First-principles data

PBEsol ΔSCF on r2SCAN geometries run on baddeleyite-type HfO2, complex of Nb on the Hf site and C on the O site (Nb_Hf–C_O), charge -1, on the O site with 4 Hf at 2.14 to 2.25 Å, atom: C with 1 Nb at 1.92 Å and 3 Hf at 2.20 to 2.25 Å, part of the defect (remark: such values missed their lab check) finished: core-level C 1s binding-energy shift (relative to interstitial C at charge +4) = -10.70 eV